DFT results

| Crystal | Space group | Theory | Conduction-band effective mass [mₑ] |
|---|---|---|---|
| BaPdTe | I41md | r2SCAN+SOC | 0.15 |